Computed values

compound	symmetry	theory	result	experiment
Mn5Si3-type Zr5Si3	P63/mcm	DFT-r2SCAN	high-frequency edge of the phonon DOS 367 cm-1; centroid of the phonon DOS 214 cm-1; Debye temp. (from avg. phonon frequency) 411 K; largest phonon band gap 21 cm-1; vibrational energy at 0 K 39.9 meV per atom; specific heat at constant volume at 298 K 0.335 J/(g K)	Debye temperature = 434 K (calorimetric, low-temperature specific heat)
Sc5Si3	P63/mcm	DFT-r2SCAN	high-frequency edge of the phonon DOS 348 cm-1; centroid of the phonon DOS 221 cm-1; Debye temp. (from avg. phonon frequency) 423 K; largest phonon band gap 0 cm-1; vibrational energy at 0 K 41.0 meV per atom; specific heat at constant volume at 298 K 0.583 J/(g K)	-
La3InO6	Cmc21	DFT-r2SCAN	high-frequency edge of the phonon DOS 610 cm-1; frequency of the uppermost LO branch as q → 0 610 cm-1; centroid of the phonon DOS 271 cm-1; Debye temp. (from avg. phonon frequency) 520 K; largest phonon band gap 43 cm-1; vibrational energy at 0 K 50.4 meV per atom	-
LaMg2Ni	Cmcm	DFT-r2SCAN	high-frequency edge of the phonon DOS 266 cm-1; centroid of the phonon DOS 155 cm-1; Debye temp. (from avg. phonon frequency) 297 K; largest phonon band gap 31 cm-1; vibrational energy at 0 K 28.8 meV per atom; specific heat at constant volume at 298 K 0.383 J/(g K)	-
BaYCuTe3	Cmcm	r2SCAN+rVV10	high-frequency edge of the phonon DOS 200 cm-1; frequency of the uppermost LO branch as q → 0 200 cm-1; centroid of the phonon DOS 103 cm-1; Debye temp. (from avg. phonon frequency) 197 K; largest phonon band gap 0 cm-1; vibrational energy at 0 K 19.1 meV per atom	-
C6H4KN3O3S	P212121	r2SCAN+rVV10	high-frequency edge of the phonon DOS 3182 cm-1; centroid of the phonon DOS 890 cm-1; Debye temp. (from avg. phonon frequency) 1708 K; largest phonon band gap 909 cm-1; vibrational energy at 0 K 165.5 meV per atom; specific heat at constant volume at 298 K 0.893 J/(g K)	-
LiTcO4·3H2O	P63mc	r2SCAN+rVV10	high-frequency edge of the phonon DOS 3659 cm-1; frequency of the uppermost LO branch as q → 0 3659 cm-1; centroid of the phonon DOS 907 cm-1; Debye temp. (from avg. phonon frequency) 1741 K; largest phonon band gap 1867 cm-1; vibrational energy at 0 K 168.8 meV per atom	-
CoAl4B2O10	P21/c	r2SCAN+U	high-frequency edge of the phonon DOS 1180 cm-1; frequency of the uppermost LO branch as q → 0 1174 cm-1; centroid of the phonon DOS 541 cm-1; Debye temp. (from avg. phonon frequency) 1037 K; largest phonon band gap 8 cm-1; vibrational energy at 0 K 100.5 meV per atom	-